[HSE] triclinic Hg₃S₂O₇ [P1, no. 1]: theoretical band gap Eg = 3.26 eV
[r²SCAN] rhombohedral Pd₂Li [R3̄m, no. 166], spin-orbit: if heavy: r2SCAN electron-phonon resistivity at 300 K in the lowest-resistivity direction, including any SOC correction = 4.08 micro-ohm cm, r2SCAN electrical resistivity anisotropy ratio (max/min, including any SOC correction) = 3.45, phonon-limited resistivity at 77 K from the Ziman formula (r2SCAN, including any spin-orbit correction) = 0.88 micro-ohm cm, r2SCAN phonon-limited temperature coefficient of resistivity α at 300 K with any correction for spin-orbit coupling = 0.362 % per K, electron mean free time in the Drude model at 300 K = 22.1 fs, r2SCAN plasma frequency = 6.43 eV
[r2SCAN+rVV10] orthorhombic Cu₂Ge₃As₂Te₂ [Cmc2₁, no. 36]: visible light transmittance of a film 10 nm thick = 30 %, −ε′/ε″ (1064 nm) = 0.00, reflectance (1064 nm) = 44 %, polarised reflectance contrast ΔR at 1064 nm = 3 points
[r²SCAN] ErFe2Ga2C [P4/mmm] (remark: 4f moments left out): highest magnetic moment on any atom = 2.00 μ_B, magnetic polarization J = 0.00 T, absolute spin polarisation at the Fermi level = 0.00 %, E(lowest non-FM order) − E(FM) = -41 meV per magnetic atom
[HSEsol] CsYSnS4 [P-1]: high-frequency dielectric constant ε∞ = 4.44, frequency of the lowest Γ-point optical mode = 36 cm^-1, maximum zone-center phonon frequency with LO-TO splitting = 343 cm^-1
[r²SCAN] BaAl12O19 [P63mc]: bulk elastic modulus = 206 GPa
[Boltzmann equation in r2SCAN+rVV10] Pb3Te2Se [P-3m1], temperature: 300: orientation-averaged phonon thermal conductivity at 300 K from r²SCAN Boltzmann transport calculations = 1.19 W/(m·K), smallest eigenvalue of the κL tensor at 300 K (r2SCAN-BTE) = 1.15 W/(m·K), r2SCAN Boltzmann-transport lattice thermal conductivity anisotropy (highest/lowest direction) at 300 K = 1.11, average phonon broadening relative to mode frequency at 300 K from the BTE with the r2SCAN functional = 7.30 %, off-diagonal fraction κOD/κL at 300 K (BTE, r2SCAN) = 22.19 %
[r²SCAN] orthorhombic Al₄Ga₂S₉ [Cmc2₁, no. 36]: mean atomic volume = 20.3 A^3/atom
[r²SCAN] triclinic TaZr₂GaO₈ [P1̄, no. 2]: mean atomic volume = 10.9 A^3/atom
[r²SCAN] cubic magnesium silver antimonide (MgAgSb) [F4̄3m, no. 216], (111) slab (remark: may be polar): surface formation energy = 0.41 J/m2
[r²SCAN] tetragonal Sn₂In₂Pt₁₅Hf [P4/mmm, no. 123]: formation energy = -0.58 eV atom⁻¹
[r²SCAN] orthorhombic dimolybdenum boride (Mo₂B) [Fddd, no. 70]: formation energy = -0.32 eV atom⁻¹ [measured: Mo2B (tetragonal, I4/mcm): formation enthalpy = -106.8 kJ/mol]
[r²SCAN] orthorhombic HfScAgO₄ [Pnma, no. 62]: formation energy = -2.96 eV atom⁻¹
[r2SCAN+rVV10] HgTe6 [C2]: net magnetization = 0.00 Bohr magnetons per atom
[r²SCAN] Ti2MoCu [P4/nmm]: bulk elastic modulus = 149 GPa
[HSE] Heusler Ru2HfSn [Fm-3m]: theoretical smallest direct band-gap energy Eg,dir = 0.41 eV
[DD-r2SCANH with spin-orbit coupling] tetragonal arsenic(II) sulfide (As₄S₄) [I4̄2m, no. 121]: DD-r²SCANH direct–fundamental gap difference Eg,dir − Eg = 0.42 eV
[GGA-PBEsol] hexagonal Re₂W₃C₂N [P6̄m2, no. 187]: shear modulus = 228 GPa, Young's modulus (Y) = 576 GPa
[r²SCAN] tetragonal Be₃AgCu₅Li [P4mm, no. 99]: bulk elastic modulus = 105 GPa
[r²SCAN] HfTi5Sb2 [P-4m2]: highest magnetic moment on any atom = 0.66 μ_B, magnetic polarization J = 0.37 T, absolute spin polarisation at the Fermi level = 10 %, E(lowest non-FM order) − E(FM) = 10 meV per magnetic atom
[HSE] monoclinic zinc azide (Zn(N₃)₂) [C2, no. 5]: theoretical smallest direct band-gap energy Eg,dir = 5.30 eV, D_calc = 2.36 g/cm3, decomposition energy (negative if stable) = 483 meV per atom
[HSE] monoclinic Ti₄Sc₂O₁₁ [C2/c, no. 15]: theoretical band gap Eg = 4.22 eV
[phonons at Γ and the response to a field (r2SCAN+rVV10)] orthorhombic SnAu₂BaS₄ [I222, no. 23]: static dielectric constant used in AMSET = 11.6, effective polar optical phonon energy ħω_po = 14 meV
[r²SCAN] rhombohedral In₆MgTe₇ [R3̄, no. 148]: bulk elastic modulus = 46 GPa